[r2SCAN+rVV10 with HSE06 band edges] MoS2/WS2 van der Waals heterostructure (remark: this method failed a lab check: barrier for holes): valence band discontinuity ΔEv (positive if higher in WS2) = 0.386 eV
[r2SCAN+rVV10 with HSE06 band edges] In2Se3-tet/GeS van der Waals heterostructure (remark: this method failed a lab check: barrier for holes): valence band discontinuity ΔEv (positive if higher in GeS) = 0.0174 eV
[r2SCAN+rVV10 with HSE06 band edges] WSSe/HfSeS van der Waals heterostructure (remark: this method failed a lab check: barrier for holes): valence band discontinuity ΔEv (positive if higher in HfSeS) = -0.897 eV
[r2SCAN+rVV10 with HSE06 band edges] In2Se3-oct on TeO2 (remark: this method failed a lab check: barrier for holes): valence band discontinuity ΔEv (positive if higher in TeO2) = 0.269 eV
[r2SCAN+rVV10 with HSE06 band edges] ZrSSe/MoTe2 van der Waals heterostructure (remark: unreliable, as it has next to no gap; this method failed a lab check: barrier for holes): valence band discontinuity ΔEv (positive if higher in MoTe2) = 1.10 eV
[r2SCAN+rVV10 with HSE06 band edges] SnSe2/CdPSe3 van der Waals heterostructure (remark: this method failed a lab check: barrier for holes): valence band discontinuity ΔEv (positive if higher in CdPSe3) = 0.262 eV
[r2SCAN+rVV10 with HSE06 band edges] MoO3 on TeO2 (remark: unreliable, as it has next to no gap; this method failed a lab check: barrier for holes): valence band discontinuity ΔEv (positive if higher in TeO2) = 1.95 eV
[r2SCAN+rVV10 with HSE06 band edges] MoO3/HgI2 van der Waals heterostructure (remark: unreliable, as it has next to no gap; this method failed a lab check: barrier for holes): valence band discontinuity ΔEv (positive if higher in HgI2) = 2.75 eV